1. rutile TiO$_{2}$ in No. 136, Cl at an interstitial site: DFT-r2SCAN (remark: the guest may have taken a host atom's site) QTAIM charge of the Cl atom with the defect in the +5 charge state 2.13 e